{"compound": "SnSi6C7", "space_group": "R3m", "method": "LDA", "remark": "doubtful: it includes the strain energy of another functional's geometry", "E_form [eV/atom]": -0.01}
{"compound": "intermetallic Mg2Ag", "space_group": "I4/mmm", "system": "(0 0 1) slab, 10.1 Å slab", "method": "r2SCAN+D3(BJ)", "D(E) averaged from about 0.2 eV below to about 0.2 eV above E_F [states/eV per atom]": 0.296}
{"compound": "WRuO4", "space_group": "Cmmm", "system": "(100) surface, 10.1 Å film", "method": "PET-OMAD-S (machine-learned potential)", "surface energy [J m-2]": 1.65}
{"compound": "gallium aluminum sulfide (GaAlS3)", "space_group": "C2/m", "system": "(0 0 1) slab, 13.8 Å slab", "method": "LDA", "electron affinity (EA) [eV]": 5.26}
{"compound": "In2SeS", "space_group": "R3m", "method": "PET-OMAD-S+D3(BJ) (machine-learned potential)", "volume [Å³ per atom]": 25.9}
{"compound": "yttrium calcium selenide (Y2CaSe4)", "space_group": "Fd-3m", "method": "PBEsol", "calculated electronic band gap [eV]": 2.08}
{"compound": "SnPtS2Se2", "space_group": "P3m1", "system": "neutral Sn-on-S antisite (next to 3 Sn), 24-atom cell, from the pure elements", "method": "optB88-vdW", "defect formation energy [eV]": 1.66}
{"compound": "WSSe", "system": "2D form", "method": "PBE", "remark": "doubtful", "ionization energy [eV]": 5.81}
{"compound": "pseudobrookite-type magnesium dititanate", "method": "LDA", "calculated E_g^dir [eV]": 2.699, "experiment": "band gap 3.6 eV (298 K)"}
{"compound": "strontium tungstate", "space_group": "C2/c", "system": "Nb_W center, 1/4 substitution", "method": "PBE", "total spin magnetic moment of the cell [μB]": 1, "largest local magnetic moment (spin contribution) [μB]": 0.203}
{"compound": "SnGe2SeTe2", "space_group": "Cm", "system": "Bi_Te center (site 1 of 2), 1/8 substitution", "method": "revPBE", "remark": "doubtful: it includes the strain energy of another functional's geometry", "substitution energy [eV]": 1.12}
{"compound": "K3As", "space_group": "P63/mmc", "system": "Si substituting for As, 1 in 6", "method": "HSE06", "largest local magnetic moment (spin contribution) [μB]": 0.177}